We ran r2SCAN+rVV10 shifted to the HSE06 gap on Bi4Sr12PN3 [Im-3m, #229] and found that its static refractive index n(0) is 3.10, its ε∞ is 9.60, its index of refraction n for 589 nm light is 3.56, its direct absorption onset at α = 1 μm⁻¹ is 0.83 eV, its theoretical excess of the optical onset over the energy gap is 0.05 eV and its direct absorption onset at α = 10 μm⁻¹ is 1.85 eV. When HoRbSe4 [P4/nbm, #125] is calculated with r2SCAN+rVV10 shifted to the HSE06 gap, the static refractive index n(0) is 2.59, the ε∞ is 6.73, the index of refraction n for 589 nm light is 2.88, the long-wavelength birefringence is 0.560, the birefringence (λ = 589 nm) is 0.786 and the direct absorption onset at α = 1 μm⁻¹ is 2.42 eV. We ran r2SCAN+rVV10 shifted to the HSE06 gap on C16H28Cu4I4N4O2S2 [P-1, #2] and found that its static refractive index n(0) is 1.83, its ε∞ is 3.34, its index of refraction n for 589 nm light is 1.87, its long-wavelength birefringence is 0.099, its birefringence (λ = 589 nm) is 0.110 and its Abbe's number is 26. When RuCoSr4O8 [Cmmm, #65] is calculated with r2SCAN+U shifted to the HSE06 gap, the static refractive index n(0) is 2.18, the ε∞ is 4.76, the index of refraction n for 589 nm light is 2.31, the long-wavelength birefringence is 0.059, the birefringence (λ = 589 nm) is 0.076 and the direct absorption onset at α = 1 μm⁻¹ is 2.82 eV. We ran r2SCAN shifted to the HSE06 gap on Mg3YP3 [P6_3/mmc, #194] and found that its static refractive index n(0) is 2.80, its ε∞ is 7.81, its index of refraction n for 589 nm light is 3.20, its long-wavelength birefringence is 0.017, its birefringence (λ = 589 nm) is 0.027 and its direct absorption onset at α = 1 μm⁻¹ is 2.46 eV. We ran r2SCAN shifted to the HSE06 gap on RbK3O2 [P-4m2] and found that its static refractive index n(0) is 1.72, its ε∞ is 2.95, its index of refraction n for 589 nm light is 1.78, its long-wavelength birefringence is 0.001, its birefringence (λ = 589 nm) is 0.002 and its Abbe's number is 15. When pyrophyllite dehydroxylate (Al2Si4O11) is calculated with r2SCAN+rVV10 shifted to the HSE06 gap, the static refractive index n(0) is 1.52, the ε∞ is 2.32, the index of refraction n for 589 nm light is 1.53, the long-wavelength birefringence is 0.011, the birefringence (λ = 589 nm) is 0.011 and the Abbe's number is 85. We ran r2SCAN shifted to the HSE06 gap on Cu4GeP10 [R3m, #160] and found that its static refractive index n(0) is 3.44, its ε∞ is 11.8, its index of refraction n for 589 nm light is 4.35, its long-wavelength birefringence is 0.078, its birefringence (λ = 589 nm) is 0.230 and its direct absorption onset at α = 1 μm⁻¹ is 1.78 eV. When PbK4F6 [R-3c, #167] is calculated with r2SCAN shifted to the HSE06 gap, the static refractive index n(0) is 1.52, the ε∞ is 2.30, the index of refraction n for 589 nm light is 1.53, the long-wavelength birefringence is 0.010, the birefringence (λ = 589 nm) is 0.010 and the Abbe's number is 43. We ran r2SCAN+rVV10 shifted to the HSE06 gap on Sn5BaTe6 [C2/m, #12] and found that its static refractive index n(0) is 5.04, its ε∞ is 25.4, its index of refraction n for 589 nm light is 5.16, its long-wavelength birefringence is 0.128, its birefringence (λ = 589 nm) is 1.486 and its direct absorption onset at α = 1 μm⁻¹ is 0.94 eV. We ran r2SCAN+U shifted to the HSE06 gap on Fe2TiO5 (ferric titanate) [C2/c, #15] and found that its static refractive index n(0) is 2.35, its ε∞ is 5.53, its index of refraction n for 589 nm light is 2.48, its long-wavelength birefringence is 0.108, its birefringence (λ = 589 nm) is 0.113 and its Abbe's number is 13. When Fe2TiO5 (pseudobrookite, Cmcm) is measured, the refractive index is 2.39 (at 589 nm). When C28H46Ni [P-1, #2] is calculated with r2SCAN+rVV10 shifted to the HSE06 gap, the static refractive index n(0) is 1.67, the ε∞ is 2.79, the index of refraction n for 589 nm light is 1.70, the long-wavelength birefringence is 0.019, the birefringence (λ = 589 nm) is 0.031 and the Abbe's number is 33. We ran r2SCAN+rVV10 shifted to the HSE06 gap on NaCa2PbCl8 [P2/m] and found that its static refractive index n(0) is 2.22, its ε∞ is 4.93, its index of refraction n for 589 nm light is 1.66, its long-wavelength birefringence is 0.329, its birefringence (λ = 589 nm) is 0.256 and its direct absorption onset at α = 1 μm⁻¹ is 0.89 eV. When CoTiTeO6 [P-31c] is calculated with r2SCAN+U shifted to the HSE06 gap, the static refractive index n(0) is 2.14, the ε∞ is 4.57, the index of refraction n for 589 nm light is 2.21, the long-wavelength birefringence is 0.161, the birefringence (λ = 589 nm) is 0.180 and the Abbe's number is 19. When La3CoAl2O9 [P-3m1] is calculated with r2SCAN+U shifted to the HSE06 gap, the static refractive index n(0) is 2.11, the ε∞ is 4.46, the index of refraction n for 589 nm light is 2.16, the long-wavelength birefringence is 0.002, the birefringence (λ = 589 nm) is 0.002 and the Abbe's number is 35. When AgCe3SiS7 [P6_3, #173] is calculated with r2SCAN shifted to the HSE06 gap, the static refractive index n(0) is 2.37, the ε∞ is 5.64, the index of refraction n for 589 nm light is 2.47, the long-wavelength birefringence is 0.025, the birefringence (λ = 589 nm) is 0.029 and the Abbe's number is 18.